Simulation summary

crystal; space group; case; theory; result
A15 V3Pd; Pm-3n; Ru substituting for V, 1 in 24; r²SCAN+rVV10; electronic density of states near the Fermi level (within about 0.4 eV) 1.223 states/eV per atom
InRuNb6; Pm-3; Cu dopant on a Ru site (CuRu), 1 in 4; r2SCAN; substitutional energy 1.6 eV